First-principles data

Crystal, Symmetry, Case, Theory, Result
stannite Cu2CdSiTe4, I-42m, interstitial H, HSE06, transition level above valence band (+1/-1) 0.45 eV; transition level below conduction band (+1/-1) 0.85 eV
(10-11) rhombohedral Ru₃Ti₂As₂ surface, "R3m, No. 160", "top layer As, then Ru, Ti, Ru, As and Ru, from the bulk band edges", HSE06, electron affinity 3.53 eV